[r²SCAN+rVV10] 6-fold site of α-AlF₃(01-12), top Al atom (originally bonded to 6 F) carrying 3 acnac (the surface has 3 F fewer; acnac = 4-iminopent-2-en-2-olate), 1.92 nm² slab cell (remark: a state may be metastable; crowded by its periodic images): Bader partial charge on the aluminum atom = 2.62 e, overall QTAIM (Bader) charge of the ligands = -2.42 e, displacement of the Al atom toward the vacuum = 0.81 Å, shortest Al–surface bond length = 1.79 Å, residual coordination number of the Al atom to the surface = 2